compound; symmetry; theory; r2SCAN Eg w/o SOC [eV]
BaYAuTe2Se; Cmcm; DFT-r2SCAN; 0.99
Cs2RbSb2Cl9; P-3m1, trigonal; DFT-r2SCAN; 2.47